Simulation summary

formula  space group  functional  remark  energy of mixing from Na2CdGeSe4 and Ag2CdGeSe4 in the I-4 structure [meV/atom]
tetragonal NaAgCdGeSe₄  I4̄  r²SCAN+D3(BJ)-ATM  doubtful: it includes the strain energy of another functional's geometry  -7.841